Calculated properties

Crystal	Symmetry	Case	Functional	Result	experimental value
Sr5Cr5O14	P-3m1	-	DFT (r2SCAN)	magnetic moment 0.00 Bohr magnetons per atom	-
CoPdSbAs	Pmm2	biaxial ε_∥ = +2.4%, (001) plane	DFT (PBEsol)	avg. in-plane stress (+ = tension) 3.777 GPa	-
fcc Ni	-	-	DFT (r2SCAN)	θ_D from elastic constants 520.3 K	Debye temperature 450 K (fcc)
Tl2BrI	P4/mmm	-	PET-MAD-S 1.6 (machine-learned potential)	mean atomic volume 35.4 Å3/atom	-
WIr	Pm-3m	-	DFT (PBE)	mean density of states in a window of roughly ±0.2 eV centred on E_F 1.651 states/eV per atom; Fermi velocity averaged over the Fermi surface 4.349 10⁵ m/s	-
Mg2ZnO3	C2/m	-	DFT (PBE)	formation energy from the elements -2.26 eV atom⁻¹	-
Si5C3Ge2	Cm	-	PBE+D3	mean density of states in a window of roughly ±0.2 eV centred on E_F 0.173 states/eV per atom	-
Zr2TlC MAX phase	-	biaxial ε_∥ = +3%, (11-20) plane	DFT (PBEsol)	mean density of states in a window of roughly ±0.2 eV centred on E_F 0.297 states/eV per atom; avg. in-plane stress (+ = tension) 7.452 GPa	-
WMo3S6Te2	Imm2	biaxial ε_∥ = -1.5%, (010) plane	rev-vdW-DF2	theoretical direct band gap 0.801 eV	-
Ba3IrMn2O9	R3m	-1.5% biaxial strain in the (0001) plane	DFT (PBEsol)	mean atomic volume 12.7 Å3/atom	-
fcc Ti	-	-	MEAM (force field)	G_VRH 46.59 GPa; Young's modulus (Voigt–Reuss–Hill average) 122.3 GPa; single-crystal elastic constant C11 148.6 GPa; single-crystal elastic constant C12 88.74 GPa; single-crystal elastic constant C44 62.68 GPa; Voigt-Reuss-Hill Poisson ratio ν_VRH 0.312	Ti (P63/mmc): Young's modulus 110 GPa (approximate), Poisson's ratio 0.322 (300 K); Ti (hexagonal, P63/mmc): shear modulus 44 GPa
HgZnS2	P6_3mc	-	DFT (PBEsol)	m_h* (harmonic average over directions) 0.162 m_0; G_VRH 22.70 GPa; Young's modulus (Voigt–Reuss–Hill average) 61.18 GPa; single-crystal elastic constant C11 92.44 GPa; single-crystal elastic constant C12 51.16 GPa	-
MnFe2Ni9	Cmmm	-	DFT (PBE)	mean density of states in a window of roughly ±0.4 eV centred on E_F 0.793 states/eV per atom; spin polarisation near the Fermi level -34.34 %; largest local magnetic moment (spin contribution) 3.183 Bohr magnetons	-
ScTaO4	I-4m2	-	MACE-MPA-0 (machine-learned potential)	single-crystal elastic constant C44 40.75 GPa; Voigt-Reuss-Hill Poisson ratio ν_VRH 0.349; isotropic aggregate V_P 6.347 km s⁻¹; transverse elastic wave velocity in the polycrystal 3.058 km s⁻¹; θ_D from elastic constants 429.7 K	-
PdMn	Pm-3m	with the lattice vectors of HgMn	SCAN	theoretical band gap 0.00 eV	unstrained PdMn (P4/mmm): band gap 0 eV (metallic, no gap)
GaB3N3P	Pmm2	at 2 gigapascals	GFN1-xTB (tight binding)	mean atomic volume 10.9 Å3/atom	-